Q: What does rev-vdW-DF2 give for Ba1 Bi1 O4 Sb1 [C2/m]?
A: The ρ_calc is 6.221 g/cm³, the mean nearest-neighbour (NN) spacing is 2.123 Å, the lattice parameter a is 19.64 Å, the lattice parameter b is 4.357 Å, the lattice parameter c is 6.705 Å and the lattice parameter β (conventional cell) is 97.97 degrees.

Task: estimate the HSE result for Ag4 Mg1 S8 Si2 Zn1 [Amm2].
Answer: ρ_calc 4.043 g/cm³, mean nearest-neighbour (NN) spacing 2.276 Å, lattice parameter a 7.606 Å, lattice parameter b 7.598 Å, lattice parameter c 11.85 Å and mean interatomic distance between magnesium and its 4 nearest neighbouring atoms 2.460 Å

Task: estimate the HSE result for ordered MgSe0.5S0.5 [Fmm2].
Answer: ρ_calc 2.166 g/cm³, mean nearest-neighbour (NN) spacing 2.441 Å, lattice parameter a 10.96 Å, lattice parameter b 11.40 Å, lattice parameter c 7.831 Å and mean interatomic distance between selenium and its 4 nearest neighbouring atoms 2.570 Å

Q: What does rev-vdW-DF2 give for F2 Ni1 S2 Se4 [Cm]?
A: The ρ_calc is 4.310 g/cm³, the mean nearest-neighbour (NN) spacing is 2.085 Å, the lattice parameter a is 8.116 Å, the lattice parameter b is 11.56 Å, the lattice parameter β (conventional cell) is 106.2 degrees and the mean interatomic distance between sulfur and its 2 nearest neighbouring atoms is 2.240 Å.